Formula & Case & Theory & Remark & C_Q (e²qQ/h) of ⁶⁷Zn [MHz] \\
\hline
amorphous InGaZnO4 of low density (5.53 g/cm³) & Zn atom (bonded to 4 O; to 5 O without the defect; 2.98 Å from the defect) at interstitial H (charge -1; as H on metal; nearest metals Zn at 1.7 Å, In at 1.9 Å, Zn at 3.0 Å, Ga at 3.3 Å and Ga at 3.5 Å) & LAK on r²SCAN geometries & such values missed their lab check; a learned potential made the glass; usually not the lowest form at this charge; the sign means little, as η is near 1 & 19.1 \\